{"formula": "BiTaS2Se2", "sg": "P3m1", "xc": "DFT-LDA", "remark": "doubtful: it includes the strain energy of another functional's geometry", "E_form [eV per atom]": -0.4}
{"formula": "LiNbS2", "sg": "P-6m2", "xc": "LAK", "electronic density of states near the Fermi level (within about 0.4 eV) [states/eV per atom]": 0.309}
{"formula": "Y3Cr6Si2", "sg": "I-42m", "xc": "GGA-PBE", "total magnetic moment per atom [μB/atom]": 0.0}
{"formula": "ScSbSe2Te", "sg": "R3m", "xc": "DFT-LDA", "harmonic mean of the directional hole effective masses [m_0]": 0.679, "Hill-averaged shear modulus G_H [GPa]": 23.55, "E_VRH [GPa]": 58.98, "elastic modulus C11 [GPa]": 89.05, "elastic modulus C12 [GPa]": 29.71}
{"formula": "SnWO5", "sg": "I4mm", "xc": "GGA-PBEsol", "remark": "doubtful: it includes the strain energy of another functional's geometry", "E_form [eV per atom]": -1.7}
{"formula": "Ge7SiC8", "sg": "P3m1", "case": "+1.6% (0001) biaxial strain", "xc": "GFN1-xTB (tight binding)", "electronic density of states near the Fermi level (within about 0.4 eV) [states/eV per atom]": 0.210, "energy relative to the unstrained structure [meV atom⁻¹]": 4.972, "half-trace of the in-plane stress tensor (compression negative) [GPa]": 3.467}
{"formula": "Ba2TiSnO6", "sg": "P4/mmm", "case": "-1% biaxial strain in the (110) plane", "xc": "DFT-LDA", "half-trace of the in-plane stress tensor (compression negative) [GPa]": -3.868}
{"formula": "W2MoTaN4", "sg": "P3m1", "case": "uniaxially strained by -3.6% along [1-100], zero transverse strain", "xc": "GGA-PBEsol", "electronic density of states near the Fermi level (within about 0.2 eV) [states/eV per atom]": 0.300, "uniaxial normal stress (compression negative) [GPa]": -27.00}